Calculated properties

We ran DFT (PBEsol) on the (110) facet of ScTaRuFe (space group F-43m, cubic) (8.7 Å film) and found that its surface energy σ is 2.49 J/m^2.
We ran r2SCAN meta-GGA on AgCuAl (space group P21/m, monoclinic) and found that its shortest interatomic contact is 2.619 angstrom.
We ran HSEsol on the (010) facet of Sr2MgSb2 (space group Cmc21, orthorhombic) (8.8 Å film) (remark: doubtful: it includes the strain energy of another functional's geometry) and found that its surface energy σ is 0.64 J/m^2.
We ran r2SCAN meta-GGA on the (001) facet of Sr2O5I (space group C2, monoclinic) (16.9 Å film) and found that its average nearest-neighbor distance ⟨dNN⟩ is 2.045 angstrom, its film thickness t from the outermost nuclear positions is 14.79 angstrom and its shortest interatomic contact is 1.833 angstrom.
When a neutral Te-site vacancy (next to 1 Hf and 2 Ti) in a sheet of Hf2TiSe4Te2 (27-atom cell) is calculated with r2SCAN meta-GGA, the mean density of states in a window of roughly ±0.4 eV centred on EF is 0.389 states/eV per atom.
We ran PBEsol+DMFT on Cr3Mn3O8 (space group C2/m, monoclinic) (remark: not the ground state) and found that its largest screened d-shell local moment in the paramagnetic phase is 4.810 Bohr magnetons and its max. d-shell μ_inst is 4.829 Bohr magnetons.
When K2MgSnS4 (space group I-42m, tetragonal) is calculated with HSE06 hybrid DFT, the electron effective mass is 0.37 m_0.
We ran DFT (PBEsol) on the (110) facet of Zr3Cu4Al2 (space group C2/m, monoclinic) (7.6 Å film) and found that its surface energy σ is 1.94 J/m^2.
When Cu substituting for Co in Mn2CoAl2B2 (space group Cmmm, orthorhombic) (1 in 5) is calculated with DFT (PBEsol), the lattice parameter along the a axis is 2.856 angstrom, the b-axis length is 16.73 angstrom, the lattice parameter c is 2.817 angstrom, the average distance from the dopant site to its 8 nearest neighbors is 2.464 angstrom and the relative change in volume per atom is 0.689 %.
We ran HSE06 hybrid DFT on the (001) facet of LiCaAs (space group Pnma, orthorhombic) (15.7 Å film) and found that its surface energy σ is 0.85 J/m^2.
We ran DFT (PBEsol) on Sc4Cu4PO7 (space group P-6m2, hexagonal) (middle pair) (remark: doubtful: the moment doesn't fit the electron count, so bands are partly filled on this k-mesh) and found that its net magnetic moment of the simulation cell (spin only) is 0.667 Bohr magnetons and its maximum site-projected spin moment is 0.090 Bohr magnetons.
When a neutral S vacancy (next to 2 Cu and 2 Rh) in Rh3Cu3S8 (space group R-3m) (28-atom cell, from the pure elements) is calculated with SevenNet-l3i5 (machine-learned potential), the E_f is 0.91 eV.
We ran HSE06 hybrid DFT on neutral O at an interstitial site in chalcopyrite zinc germanium dinitride (32-atom cell, from the pure elements) (remark: doubtful: it includes the strain energy of another functional's geometry) and found that its E_f is 2.07 eV.
We ran r2SCAN+rVV10 on a sheet of BeTlSbCl6 (space group P3) (1 layer) (remark: doubtful) and found that its electron affinity (EA) is 1.70 eV.
When Ti substituting for Mo (site 1 of 5) in TaWMo5 (space group I4mm, tetragonal) (1 in 25) is calculated with HSE06 hybrid DFT, the mean density of states in a window of roughly ±0.4 eV centred on EF is 0.374 states/eV per atom.
We ran HSEsol on the (010) facet of V11Cr (space group Cmmm, orthorhombic) (18.8 Å film) and found that its mean density of states in a window of roughly ±0.2 eV centred on EF is 1.146 states/eV per atom.
When the (010) surface of Ni3AgSn2Bi (space group Cm) (8.3 Å film) is calculated with HISS, the calculated Eg is 0.00 eV.
When Cl substituting for F in Cs4HF3 (space group Pm-3m, cubic) (1 in 12) is calculated with DFT-LDA (remark: doubtful: it includes the strain energy of another functional's geometry), the ΔE_sub is 1.82 eV.
We ran r2SCAN meta-GGA on Zr substituting for Hf (13-fold site) in Hf4Pd (space group I4/mmm, tetragonal) (1 in 20) and found that its lattice parameter along the a axis is 3.205 angstrom, its lattice parameter c is 20.04 angstrom, its average distance from the dopant site to its 13 nearest neighbors is 3.110 angstrom and its relative change in volume per atom is 0.190 %.
We ran HSE12+SOC on a neutral Y-site vacancy (14-fold site) in Y3AlN (space group Cmcm, orthorhombic) (30-atom cell) and found that its mean density of states in a window of roughly ±0.4 eV centred on EF is 0.456 states/eV per atom.
We ran DFT (PBEsol) on Ga substituting for Hg in ordered Hg0.5Zn0.5S (space group P-4m2, tetragonal) (1 in 8) and found that its ΔE_sub is -0.31 eV.
We ran HSE06 hybrid DFT on MgV2O5 (space group Cmcm, orthorhombic) and found that its calculated electronic gap between occupied and empty levels is 3.495 eV and its maximum site-projected spin moment is 1.025 Bohr magnetons.
When a neutral Rh-site vacancy in ZrIrRhIn (space group I-4m2, tetragonal) (32-atom cell) is calculated with DFT (PBEsol), the mean density of states in a window of roughly ±0.4 eV centred on EF is 0.374 states/eV per atom.
We ran PET-OMAD-S (machine-learned potential) on Y2PtAg (space group P4/mmm, tetragonal) and found that its lowest zone-centre optic mode frequency (negative when imaginary) is 78.86 cm⁻¹.